{"formula": "AsBiSe₂Te", "sg": "R3m", "xc": "HSE06 hybrid DFT", "calculated least direct gap [eV]": 0.69}
{"formula": "YRh3", "sg": "P63/mmc", "case": "(0001) surface", "xc": "r²SCAN+rVV10", "work function [eV]": 3.01}
{"formula": "Br₄GeMg", "sg": "P2/m", "xc": "r²SCAN+rVV10", "formation energy [eV/atom]": -1.12}
{"formula": "BaNb₄O₃₂P₈Rb₃", "sg": "C2/m", "xc": "DFT (PBEsol)", "density [g/cm³]": 3.36, "energy above competing phases [meV/atom]": 2, "states at Fermi level [per eV per atom]": 0.12}